First-principles data

HSEsol predicts that the M-GdNbO4 (110) surface (film 14.4 angstroms in thickness) has a magnetic moment per atom of 1.17 μ_B/atom.
LDA gives the (111) surface of Mg2Si [Fm-3m] (3.7 Å film) an E_vac − E_VBM of 3.80 eV.
r2SCAN+rVV10 predicts that a neutral Fe vacancy (site 3 of 6) in MnFe14Ga [Cmmm] (32-atom cell) has an electronic density of states near the Fermi level (within about 0.4 eV) of 0.731 states/eV per atom, a spin polarisation near the Fermi level of -56.40 %, a cell spin magnetic moment of 77.92 Bohr magnetons and a largest on-site spin moment of 3.492 Bohr magnetons.
PBEsol predicts that the Cd_Li defect in LiTbCu2P2 [No. 12] (substitution level 1/4) has an electronic density of states near the Fermi level (within about 0.4 eV) of 1.057 states/eV per atom, a spin polarisation near the Fermi level of -88.35 %, a cell spin magnetic moment of 23.3 Bohr magnetons and a largest on-site spin moment of 5.799 Bohr magnetons.
LDA predicts that the neutral V_Cu defect in MgCu6O8 [No. 225] (30-atom supercell, referenced to the pure elements) (remark: doubtful: it includes the strain energy of another functional's geometry) has a defect formation energy of 3.04 eV.
PBEsol gives Hf2S [P-3m1] an atomic volume of 18.8 A^3/atom.
PBEsol predicts that FeCu3Sb4Te4 [No. 6] (remark: not the ground state) has a mean interatomic distance between copper and its 4 nearest neighbouring atoms of 2.526 angstrom and a mean interatomic distance between iron and its 4 nearest neighbouring atoms of 2.491 angstrom.
HSE06 gives the Cl_F defect (5-fold site) in Rb2CuF5 [No. 123] (substitution level 1/20) an a-axis length of 6.165 angstrom, a c of 4.108 angstrom, a mean separation between the doped site and its nearest neighbour (NN) of 2.353 angstrom and a relative change in volume per atom of 3.046 %.
PBEsol predicts that the CuBiO3 (100) surface [No. 62] (film 6.6 angstroms in thickness) has an E_surf of 0.40 J/m2.
r2SCAN gives TiSnO4 [I41md] an electron effective mass m* of 1.05 m_e.
PBEsol predicts that MgLuScB6 [No. 187] has a longitudinal wave speed cL in a polycrystal of 8.500 km/s, a polycrystalline transverse sound velocity of 5.518 km/s and a θD from elastic constants of 833.9 K.
SevenNet-0 (machine-learned potential) predicts that the ordered InP0.2As0.8 (100) surface [No. 44] (film 6.4 angstroms in thickness) has an E_surf of 0.43 J/m2.